Simulation summary

ωB97X-D3(BJ) predicts that gaseous WO2(OtBu)2⁻ (doublet, anion of: bis(tert-butoxo)dioxotungsten) has a shortest W-O distance (center to ligand) of 1.744 Å, a longest W-O distance (center to ligand) of 1.976 Å, a smallest O-W-O angle of 82 degrees and a largest O-W-O angle of 115 degrees.